First-principles data

When SnMnCu2Se2S2 (space group Fmm2) (superlattice with 1/1 periodicity) is calculated with rSCAN, the mean density of states in a window of roughly ±0.4 eV centred on E_F is 0.113 states/eV per atom, the spin polarisation of the electronic states near the Fermi level is 9.53 % and the maximum spin magnetic moment on a single atom is 4.301 Bohr magnetons.
We ran LDA on Mn2Cu2Cd2AlIn (space group P4mm) (2 + 2 superlattice) and found that its mean density of states in a window of roughly ±0.4 eV centred on E_F is 0.525 states/eV per atom.
When PdBrCl (space group R3m) (superlattice with 1/1 periodicity) is calculated with rev-vdW-DF2 (remark: doubtful), the mean density of states in a window of roughly ±0.4 eV centred on E_F is 1.422 states/eV per atom.
When ordered Cd0.5Hg0.5As2 (space group F222) (superlattice with 1/1 periodicity) is calculated with PBEsol, the mean density of states in a window of roughly ±0.4 eV centred on E_F is 0.129 states/eV per atom.
We ran AM05 on SnTaSrBaO6 (space group P4mm) (superlattice with 1/1 periodicity) and found that its mean density of states in a window of roughly ±0.4 eV centred on E_F is 0.240 states/eV per atom.
We ran r2SCAN on fcc Ag (remark: doubtful) and found that its mean density of states in a window of roughly ±0.4 eV centred on E_F is 0.261 states/eV per atom.
We ran WC on Pd2Co2Si3Ge (space group Pm) and found that its mean density of states in a window of roughly ±0.4 eV centred on E_F is 0.383 states/eV per atom.
We ran PBE on AuPt (space group P4/nmm) (superlattice with 2/2 periodicity) (remark: doubtful) and found that its mean density of states in a window of roughly ±0.4 eV centred on E_F is 0.823 states/eV per atom.
We ran SCAN on Bi4O4TeS (space group P4/nmm) (superlattice with 2/2 periodicity) and found that its mean density of states in a window of roughly ±0.4 eV centred on E_F is 0.046 states/eV per atom.
We ran AM05 on PtPdTe4 (space group P2/m) and found that its mean density of states in a window of roughly ±0.4 eV centred on E_F is 0.438 states/eV per atom.
When Sn2Pd2AuCuAg2 (space group Pm) (superlattice with 2/2 periodicity) is calculated with AM05, the mean density of states in a window of roughly ±0.4 eV centred on E_F is 0.354 states/eV per atom.
We ran PBEsol on Nb6InMg (space group P-4m2) (superlattice with 2/2 periodicity) (remark: doubtful: the average over energy may be far from the value at the Fermi level itself, and can even change the other way) and found that its mean density of states in a window of roughly ±0.4 eV centred on E_F is 1.291 states/eV per atom.